Computed values

formula  symmetry  functional  remark  net moment [μB/atom]
HfTi3N4  P63/mmc  r²SCAN  -  0.00
Ra$_{2}$InPaO$_{6}$  P$\bar{3}$m1  r²SCAN  -  0.00
CsNi12CuZn9Sb2  P4/mmm  r²SCAN  -  0.00
BaReF6  R-3m  r²SCAN  the magnetic order is undecided  0.38
TiTaW$_{2}$  Fm$\bar{3}$m  r²SCAN  -  0.00
Ba$_{5}$SrMg$_{2}$Si$_{4}$O$_{16}$  P2/c  r²SCAN  -  0.00
Fe$_{20}$Ge$_{3}$B$_{6}$  Fm$\bar{3}$m  r²SCAN  -  1.67
ScGeTe$_{3}$  P$\bar{3}$1m  r2SCAN+rVV10  -  0.00
Li2CuAsS4  I-4  r²SCAN  -  0.00
V3Fe3Si2  R32  r²SCAN  -  0.00
Ag32O15N16TeS8  P1  r2SCANh  -  0.00
Y$_{2}$Ir$_{6}$Be  Fm$\bar{3}$m  r²SCAN  -  0.00
Sr3TaF11  Cmce  r2SCAN+rVV10  -  0.00
ordered Hf$_{0.5}$Ti$_{0.5}$O$_{2}$  P2/c  r²SCAN  -  0.00
UHf$_{3}$C$_{4}$  Cmmm  r²SCAN  -  0.00
Rb$_{2}$NiAl$_{4}$Si$_{2}$  I4/mmm  r2SCAN+rVV10  -  0.00